With r²SCAN+U, we obtain for CoMn$_3$O$_8$ [P6$_3$mc, no. 186] (600 K) a lattice thermal conductivity κ$_L$ in the a direction of 14 W/mK, a lattice contribution to the b-axis thermal conductivity of 14 W/mK and a lattice thermal conductivity along the c axis of 12 W/mK.
With r²SCAN+rVV10, we obtain for CoCrSe$_2$ [Pmm2, no. 25] (600 K) (remark: metallic, and in good metals electrons carry most of the heat; the lattice part leaves out scattering by electrons, so may be too high) a lattice thermal conductivity κ$_L$ in the a direction of 5.6 W/mK, a lattice contribution to the b-axis thermal conductivity of 6.0 W/mK and a lattice thermal conductivity along the c axis of 0.84 W/mK.
Calculations on BiIn2IrO8 [Cmmm] (at 300 K) with DFT (r2SCAN) yield a lattice thermal conductivity κ$_L$ in the a direction of 16 W/mK, a lattice contribution to the b-axis thermal conductivity of 10 W/mK and a lattice thermal conductivity along the c axis of 20 W/mK.
With DFT (r2SCAN), we obtain for CuAl$_3$As$_2$Se$_2$ [P$\bar{4}$m2, no. 115] (300 K) a lattice component of thermal conductivity (κ$_l$) of 10 W/mK, an isotope-pure lattice thermal conductivity (LTC) of 10 W/mK, a κ$_{lat}$ (grain size 100 nm) of 5.0 W/mK, a phonon thermal diffusivity D$_{ph}$ of 6.0 mm²/s, an isochoric heat capacity per unit volume of 1.68 MJ/(m³ K) and a heat-capacity-weighted anharmonic phonon linewidth as a percentage of frequency of 1.1.
With DFT (r2SCAN), we obtain for scheelite-type HfGeO$_4$ (300 K) a lattice thermal conductivity κ$_L$ in the a direction of 14 W/mK, a lattice contribution to the b-axis thermal conductivity of 14 W/mK and a lattice thermal conductivity along the c axis of 9.7 W/mK.
Calculations on Hf$_3$TiO$_8$ [P$\bar{1}$, no. 2] (300 K) with DFT (r2SCAN) yield a lattice component of thermal conductivity (κ$_l$) of 4.6 W/mK, an isotope-pure lattice thermal conductivity (LTC) of 4.6 W/mK, a κ$_{lat}$ (grain size 100 nm) of 3.6 W/mK, a phonon thermal diffusivity D$_{ph}$ of 1.6 mm²/s, an isochoric heat capacity per unit volume of 2.79 MJ/(m³ K) and a heat-capacity-weighted anharmonic phonon linewidth as a percentage of frequency of 2.3.
Calculations on NiNb$_2$O$_6$ [P321, no. 150] (600 K) with r²SCAN+U yield a lattice thermal conductivity κ$_L$ in the a direction of 2.5 W/mK, a lattice contribution to the b-axis thermal conductivity of 2.5 W/mK and a lattice thermal conductivity along the c axis of 2.9 W/mK.
Calculations on Hf2N2S [Immm] (at 300 K) with DFT (r2SCAN) yield a lattice component of thermal conductivity (κ$_l$) of 16 W/mK, an isotope-pure lattice thermal conductivity (LTC) of 16 W/mK, a κ$_{lat}$ (grain size 100 nm) of 8.7 W/mK, a phonon thermal diffusivity D$_{ph}$ of 8.1 mm²/s, an isochoric heat capacity per unit volume of 1.97 MJ/(m³ K) and a heat-capacity-weighted anharmonic phonon linewidth as a percentage of frequency of 1.5.
Calculations on MgMnSnO4 [Imma] (at 300 K) with r²SCAN+U yield a lattice component of thermal conductivity (κ$_l$) of 18 W/mK, an isotope-pure lattice thermal conductivity (LTC) of 18 W/mK, a κ$_{lat}$ (grain size 100 nm) of 7.8 W/mK, a phonon thermal diffusivity D$_{ph}$ of 6.7 mm²/s, an isochoric heat capacity per unit volume of 2.65 MJ/(m³ K) and a heat-capacity-weighted anharmonic phonon linewidth as a percentage of frequency of 1.3.
With r²SCAN+rVV10, we obtain for MgCdSe$_2$ [Cm, no. 8] (300 K) a lattice component of thermal conductivity (κ$_l$) of 5.0 W/mK, an isotope-pure lattice thermal conductivity (LTC) of 5.1 W/mK, a κ$_{lat}$ (grain size 100 nm) of 2.6 W/mK, a phonon thermal diffusivity D$_{ph}$ of 3.5 mm²/s, an isochoric heat capacity per unit volume of 1.43 MJ/(m³ K) and a heat-capacity-weighted anharmonic phonon linewidth as a percentage of frequency of 1.3.
Calculations on Ga$_2$(SeO$_3$)$_3$ [P6$_3$/m, no. 176] (600 K) with DFT (r2SCAN) yield a lattice component of thermal conductivity (κ$_l$) of 2.7 W/mK, an isotope-pure lattice thermal conductivity (LTC) of 2.7 W/mK, a κ$_{lat}$ (grain size 100 nm) of 2.0 W/mK, a phonon thermal diffusivity D$_{ph}$ of 1.2 mm²/s, an isochoric heat capacity per unit volume of 2.14 MJ/(m³ K) and a heat-capacity-weighted anharmonic phonon linewidth as a percentage of frequency of 4.7.
With DFT (r2SCAN), we obtain for Ba$_4$Sn$_3$O$_{10}$ [I4/mmm, no. 139] (300 K) a lattice thermal conductivity κ$_L$ in the a direction of 6.4 W/mK, a lattice contribution to the b-axis thermal conductivity of 6.4 W/mK and a lattice thermal conductivity along the c axis of 3.2 W/mK.